Within r2SCAN meta-GGA, Na2Li4CoO4 [P42/nmc, tetragonal] (remark: the magnetic order is undecided) is found to have a net magnetic moment μ of 0.27 μB per atom.
Within DFT (PBE), strontium hexafluorosilicate [P4/mnc, tetragonal] is found to have a net magnetic moment μ of 0.00 μB per atom.